Calculated properties

We ran r2SCAN+rVV10 on the reaction O-H* + O-Si(nPr)Cl2* → (O)2Si(nPr)Cl* + HCl (later ligand exchange; following O-H* + Si(nPr)Cl3 → O-Si(nPr)Cl2* + HCl; the grafted Si is bonded to one O of the surface) on amorphous SiO2 surface bearing 4.1 OH groups per nm² (1.45 nm² supercell) (remark: one patch of a glass that a learned potential made) and found that its zero-point correction to the activation barrier is -0.12 eV and its ZPE correction to the reaction energy, with separated products as the final state is -0.12 eV.
We ran r2SCAN+rVV10 on the reaction H* + H* → H2(g) (recombinative desorption; both atoms leave one Si atom) with both atoms from the first of two neighbouring top atoms that aren't dimerised (SiH-H and SiH-H) on H-covered Ge(001)-2×1, with its top layer of Si (2.56 nm² cell) (remark: the saddle covers only part of the step) and found that its zero-point correction to the activation barrier is -0.11 eV.
We ran r2SCAN+rVV10 on the etch step (*Si)2(*SiH)SiH + H2(g) → (*Si)2SiH2 + *SiH2 (H2 breaking the Si-Si dimer bond) on dimer-reconstructed Si(100)-(2×1) surface with each dimer atom capped by one H (1.18 nm² supercell) and found that its ZPVE correction to the activation barrier from the adsorbed state is 0.00 eV, its zero-point energy correction to the transition-state energy, relative to the separated reactants is 0.05 eV, its zero-point energy contribution to the adsorption energy prior to reaction is 0.04 eV and its zero-point vibrational energy correction to the reaction energy, separated reactants to product is 0.14 eV.
When the reaction Mg(C5H5)2(g) + H* → MgC5H5* + C5H6(g) (exchange with a surface group; the molecule's C atom bonds to the surface group's H atom, and the rest of the molecule stays on the surface) at a surface Al atom on H-covered AlN(0001) (H on three top atoms in four, 1.00 nm² cell) is calculated with r2SCAN+rVV10, the zero-point correction to the activation barrier (from an intermediate) is 0.02 eV, the zero-point energy correction to the transition-state energy relative to the separated reactants is 0.04 eV and the ZPE contribution to the adsorption energy of the precursor state before reaction is 0.00 eV.
We ran r2SCAN+rVV10 on the etch step NF3(g) → 3 F (each on 1 Ga) + N (on 1 N), which frees N2 (NF3 breaking its N-F bond) on bare GaN(10-10) (0.99 nm² cell) and found that its change in zero-point energy from the adsorbed reactant to the transition state is -0.06 eV, its ZPE correction to the transition-state energy relative to the separated reactants is -0.02 eV, its zero-point contribution to the adsorption energy of the reactant is 0.04 eV and its change in zero-point energy from the separated reactants to the product is 0.01 eV.
When the reaction H* + H* → H2(g) (recombinative desorption) with one atom from each of two neighbouring top atoms that aren't dimerised (GeH-H and GeH-H) on hydrogen-terminated Ge(001)-2×1 surface, in-plane strain −3.0% (positive = tensile) (2.41 nm² supercell) is calculated with r2SCAN+rVV10, the zero-point correction to the activation barrier is -0.14 eV and the ZPE correction to the reaction energy, with separated products as the final state is -0.13 eV.
When the reaction Ga (adatom) + Al (top layer) → Ga (top layer) + Al (adatom) (an adatom's exchange into the top layer) on clean AlN(10-10) surface (1.23 nm² supercell) is calculated with r2SCAN+rVV10, the zero-point correction to the activation barrier is -0.03 eV and the zero-point vibrational energy (ZPVE) correction to the reaction energy is -0.01 eV.
When the etch step *AlBr + *Br → AlBr2(g) (the Al is an adatom, and takes Br from the terrace) on Al(111) with a terrace Br coverage of 3.6 nm⁻² (1.10 nm² supercell) is calculated with r2SCAN+rVV10 (remark: the saddle may be that of another motion), the ΔZPE from the path's initial state to the transition state is -0.01 eV.